Computed values

Formula; Space group; Case; Theory; Result
Sr2RuNbO6; I4/m; -; r2SCAN meta-GGA; "reflectance contrast between polarisations at 633 nm 2 points; mean imaginary relative permittivity ε″ due to interband transitions in the 800–2500 nm range 0.1; ⟨σ_abs⟩/V over the 700–1350 nm band for a small sphere in H₂O 0.84 μm² per μm³; ⟨σ_abs⟩/V over the 400–700 nm band for a small sphere in H₂O 11.1 μm² per μm³"
Bi2IrO6; P42/mnm; -; r2SCAN meta-GGA; "reflectance contrast between polarisations at 633 nm 6 points; mean imaginary relative permittivity ε″ due to interband transitions in the 800–2500 nm range 17.1; ⟨σ_abs⟩/V over the 700–1350 nm band for a small sphere in H₂O 16.3 μm² per μm³; ⟨σ_abs⟩/V over the 400–700 nm band for a small sphere in H₂O 14.5 μm² per μm³"
Y2MgS3; P-3m1; -; r2SCAN meta-GGA; "reflectance contrast between polarisations at 633 nm 16 points; mean imaginary relative permittivity ε″ due to interband transitions in the 800–2500 nm range 7.7; ⟨σ_abs⟩/V over the 700–1350 nm band for a small sphere in H₂O 13.2 μm² per μm³; ⟨σ_abs⟩/V over the 400–700 nm band for a small sphere in H₂O 38.3 μm² per μm³"
La5S7; C2/m; -; r2SCAN meta-GGA; "reflectance contrast between polarisations at 633 nm 2 points; mean imaginary relative permittivity ε″ due to interband transitions in the 800–2500 nm range 3.0; ⟨σ_abs⟩/V over the 700–1350 nm band for a small sphere in H₂O 4.9 μm² per μm³; ⟨σ_abs⟩/V over the 400–700 nm band for a small sphere in H₂O 1.9 μm² per μm³"
Mg3Bi2O; Cmcm; -; r²SCAN+rVV10; "reflectance contrast between polarisations at 633 nm 49 points; mean imaginary relative permittivity ε″ due to interband transitions in the 800–2500 nm range 8.5; ⟨σ_abs⟩/V over the 700–1350 nm band for a small sphere in H₂O 5.3 μm² per μm³; ⟨σ_abs⟩/V over the 400–700 nm band for a small sphere in H₂O 20.6 μm² per μm³"
RbOs2O6 β-pyrochlore; -; wavelength: 633, thickness: 10; DFT (PBEsol); "reflectance contrast between polarisations at 633 nm 0 points; a* − b* 78.2"
Ba4Bi3O11; Amm2; -; r2SCAN meta-GGA; "reflectance contrast between polarisations at 633 nm 10 points; mean imaginary relative permittivity ε″ due to interband transitions in the 800–2500 nm range 1.0; ⟨σ_abs⟩/V over the 700–1350 nm band for a small sphere in H₂O 3.8 μm² per μm³; ⟨σ_abs⟩/V over the 400–700 nm band for a small sphere in H₂O 8.9 μm² per μm³"
TaWSe4; P-6m2; -; r2SCAN meta-GGA; reflectance contrast between polarisations at 633 nm 6 points
Al3Se4; P-43m; -; r²SCAN+rVV10; "reflectance contrast between polarisations at 633 nm 0 points; mean imaginary relative permittivity ε″ due to interband transitions in the 800–2500 nm range 5.3; ⟨σ_abs⟩/V over the 700–1350 nm band for a small sphere in H₂O 38.6 μm² per μm³; ⟨σ_abs⟩/V over the 400–700 nm band for a small sphere in H₂O 3.9 μm² per μm³"
Ba3Nb4O12; Im-3m; -; r2SCAN meta-GGA; "reflectance contrast between polarisations at 633 nm 0 points; a* − b* 17.4"
La4MgTi3O12; P-1; -; r2SCAN meta-GGA; "reflectance contrast between polarisations at 633 nm 2 points; mean imaginary relative permittivity ε″ due to interband transitions in the 800–2500 nm range 3.5; ⟨σ_abs⟩/V over the 700–1350 nm band for a small sphere in H₂O 4.2 μm² per μm³; ⟨σ_abs⟩/V over the 400–700 nm band for a small sphere in H₂O 2.3 μm² per μm³"
Cs6ScS4; P63mc; -; r²SCAN+rVV10; reflectance contrast between polarisations at 633 nm 3 points